When lithium cyanide in Pmmn is calculated with DFT (r2SCAN), the total magnetic moment per atom is 0.00 μ_B/atom.
We ran r2SCAN+U on vanadium(II) oxide in C2/m and found that its total magnetic moment per atom is 0.00 μ_B/atom.